{"formula": "Co3Ni", "sg": "Pmmn", "xc": "DFT-PBEsol", "lowest zone-centre optic mode frequency (negative when imaginary) [1/cm]": 151.5}
{"formula": "AgRbS₃", "case": "(001)-oriented slab, about 10 Å thick, orientation given in the ordered crystal's axes, with oxygen in place of the outermost sulfur", "xc": "DFT-HSE06", "electron affinity [eV]": 2.56}
{"formula": "Co₆MgP₄", "sg": "P6̄m2, No. 187", "case": "As_P (9-fold site), 1 out of 12", "xc": "r2SCAN+rVV10", "substitution energy E_sub [eV]": 1.47}
{"formula": "AlInLi₂Se₄", "sg": "I4̄2m, No. 121", "xc": "DFT-r2SCAN", "theoretical widest DOS gap near the Fermi level EF [eV]": 2.027, "theoretical HOMO-LUMO energy gap ΔEHL [eV]": 2.027}
{"formula": "Rh₃TiSc₂", "sg": "P4/mmm, No. 123", "xc": "MACE-MPA-0 (machine-learned potential)", "lowest zone-centre optic mode frequency (negative when imaginary) [1/cm]": 81.57}
{"formula": "Rh₃CoSb₈", "sg": "P1, No. 1", "xc": "PET-OMat-S (machine-learned potential)", "isotropic shear modulus μ (Hill approximation) [GPa]": 52.81, "E_VRH [GPa]": 135.1, "highest Γ-point phonon frequency of the simulation cell [1/cm]": 233.6, "alloy formation enthalpy from the P21/c parent compounds RhSb₂ and CoSb₂ [meV atom⁻¹]": 4.295, "νH": 0.279, "polycrystalline longitudinal elastic wave velocity vl [km s⁻¹]": 4.518}
{"formula": "GaPd₄Ba₂Sb₃", "sg": "P4̄m2, No. 115", "case": "neutral Vac_Sb (4-fold site), 30 atoms per supercell", "xc": "DFT-HSE06", "density of states N(E) averaged over approximately EF ± 0.4 eV [states/eV per atom]": 0.470}
{"formula": "SnSb₄Te₇", "sg": "P3̄m1, No. 164", "case": "Ge_Sb (site 1 of 2), 1 out of 12", "xc": "vdW-DF-cx", "theoretical widest DOS gap near the Fermi level EF [eV]": 0.236, "theoretical HOMO-LUMO energy gap ΔEHL [eV]": 0.000}
{"formula": "Cd2Zn2Hg2S3Se3", "sg": "Cm", "xc": "WC", "remark": "doubtful: the gap is so narrow that the bands may be inverted", "electron band mass [m₀]": 0.03}
{"formula": "YCoGa", "sg": "P31m", "case": "Hg substituting for Ga, 1 in 9", "xc": "PET-OMAD-S (machine-learned potential)", "substitution energy E_sub [eV]": 0.67}
{"formula": "B-Ta2O5", "sg": "C2/c", "case": "Ir substituting for Ta, 1 in 8", "xc": "DFT-r2SCAN", "net spin magnetization integrated over the cell [Bohr magnetons]": 2}
{"formula": "Cs2NaTiBr6", "case": "(110) film, about 8 Å thick, with I for the outermost Br", "xc": "DFT-HSE06", "net spin moment [μ_B/atom]": 0.10}
{"formula": "InAgSr₃", "sg": "Cmcm, No. 63", "xc": "DFT-HSE06", "theoretical band gap Eg [eV]": 0.00}
{"formula": "ReCrPbSrO₆", "sg": "F4̄3m, No. 216", "xc": "DFT-r2SCAN", "remark": "doubtful", "density of states N(E) averaged over approximately EF ± 0.4 eV [states/eV per atom]": 0.230, "spin polarisation near the Fermi level [%]": -99.35, "highest spin moment of any atom [Bohr magnetons]": 2.569}
{"formula": "TiLu₂O₅", "sg": "Cmcm, No. 63", "case": "(0 0 1) surface, d_slab = 5.1 Å", "xc": "DFT-HSE06", "specific surface energy [J m⁻²]": 1.51}
{"formula": "GaInAsSb", "sg": "P3m1, No. 156", "case": "Zn_Ga, 1 out of 9", "xc": "SevenNet-l3i5 (machine-learned potential)", "substitution energy E_sub [eV]": 0.01}
{"formula": "MgFe6Ge4", "sg": "R-3m", "case": "(0001) surface, 13.0 Å film", "xc": "DFT-PBEsol", "density of states N(E) averaged over approximately EF ± 0.2 eV [states/eV per atom]": 0.830, "spin polarisation near the Fermi level [%]": -49.10, "highest spin moment of any atom [Bohr magnetons]": 1.934}
{"formula": "CuFrAs", "sg": "C2/m, No. 12", "case": "(0 1 0) surface, d_slab = 8.3 Å", "xc": "r2SCAN+D3(BJ)-ATM+SOC", "remark": "doubtful: it includes the strain energy of another functional's geometry", "specific surface energy [J m⁻²]": 0.74}
{"formula": "Pt₅MnP", "sg": "P4/mmm, No. 123", "case": "neutral Pᵢ, relative to the pure elements, supercell of 28 atoms", "xc": "AM05", "remark": "doubtful: it includes the strain energy of another functional's geometry", "defect formation enthalpy ΔHf [eV]": 1.22}
{"formula": "PtCu", "sg": "I41/amd", "case": "neutral Pt vacancy, 32-atom cell", "xc": "DFT-PBEsol", "density of states N(E) averaged over approximately EF ± 0.4 eV [states/eV per atom]": 0.846}
{"formula": "SnSrS₂F", "sg": "P4/nmm, No. 129", "case": "(1 0 0) surface, d_slab = 7.8 Å", "xc": "r2SCAN+SOC", "theoretical minimum direct band gap [eV]": 1.375}
{"formula": "Co₂CaP₂", "sg": "P3₂21, No. 154", "case": "Rh_Co (site 2 of 2), 1 out of 12", "xc": "DFT-r2SCAN", "a [Å]": 6.373, "c-axis length [Å]": 6.549, "average of the 4 shortest interatomic distances from the doping site [Å]": 2.259, "per-atom volume change ΔV/V0 [%]": 1.547}
{"formula": "In₃BN₄", "sg": "P6₃mc, No. 186", "case": "Ga_B, 16.7% Ga doping", "xc": "DFT-HSE06", "theoretical widest DOS gap near the Fermi level EF [eV]": 1.208, "theoretical HOMO-LUMO energy gap ΔEHL [eV]": 1.208}
{"formula": "Al₂MoWN₄", "sg": "P3m1, No. 156", "xc": "DFT-r2SCAN", "volume per atom [Å3/atom]": 11.1}